[rev-vdW-DF2] SiH₂I₂* → SiHI₂* + H* step on IrSi(011) with Si termination, axes b < a < c, and 8.3 I per nm² preadsorbed, surface cell area 1.57 nm² (remark: not checked against measurements; the layer rearranges into a higher form than its reference, and a lower one may exist; an adsorbed state may be short-lived): reaction energy (each species adsorbed separately) = 0.75 eV
[RPBE//rev-vdW-DF2] the reaction cyclo[CCCH2CH2CH(O)CCH2CH]* + O* → cyclo[CCCH2CH2CH(O)CCHCH]* + OH* on Ir(100) (remark: not checked against measurements): reaction energy (each species adsorbed separately) = -0.20 eV
[r2SCAN+rVV10//rev-vdW-DF2] AlH(CH₃)₂(a) → Al(CH₃)₂(a) + H(a) on Al-terminated RuAl(100) predosed to a coverage of 5.6 Cl atoms/nm², surface cell area 1.07 nm² (remark: this method puts whole depositions too far uphill; the search may have missed a lower arrangement of the layer): reaction energy (each species adsorbed separately) = -0.16 eV
[r2SCAN+rVV10] Si₀.₅Ge₀.₅(100)(2×1) with two F per dimer (one on each atom), etch step (*Ge)(*GeF)(*Si)SiF + H(g) → (*Ge)(*GeF)SiHF + *Si• (H• breaking the Si-Si back bond), at a site with one Si that starts bonded to F at 1.59, Si at 2.35, Ge at 2.39 and Ge at 2.47 Å, whose 2.35 Å bond breaks, 1.22 nm² cell (remark: not checked against measurements; one random arrangement of the alloy): reaction energy (from the separated reactants to the product) = -1.16 eV, reaction energy (from the separated reactants to the product, at the best site found) = -1.22 eV
[rev-vdW-DF2] cyclo[CH(SiCl₂)CHCHCHCH]* -> cyclo[CH(SiCl)CHCHCHCH]* + Cl* on Si-terminated Mo₅Si₃(110) (remark: not checked against measurements): reaction energy (each species adsorbed separately) = -0.35 eV
[r2SCAN+rVV10//rev-vdW-DF2] breakdown of CHCCHCH₂CHC already adsorbed on platinum (111) into CCHCH₂CHC* and CH* (remark: not checked against measurements): reaction energy (each species adsorbed separately) = -0.99 eV
[r2SCAN+rVV10//rev-vdW-DF2] reaction AlH2(iPr-amd)* → AlH2* + iPr-amd* on Al/Cu-terminated θ-CuAl2(101), iPr-amd: N,N'-diisopropylacetamidinate (remark: this method puts whole depositions too far uphill): reaction energy (each species adsorbed separately) = 0.41 eV
[RPBE//r2SCAN+rVV10] otherwise unpassivated Si(001)-(2×1), reaction SiH2Cl* → SiHCl* + H* (decomposition of an adsorbed fragment; the group's H moves to a surface Si atom that is three or more bonds from its site, and its Si atom bonds to a surface Si atom that is two bonds from its site) at the two atoms of one dimer (Si-SiH2Cl and Si-Cl), 2.36 nm² surface cell (remark: not checked against measurements; a bare dimer is flat rather than buckled in some state; the reference surface relaxed to a lower form): reaction energy (to the product, at the best site found) = -0.81 eV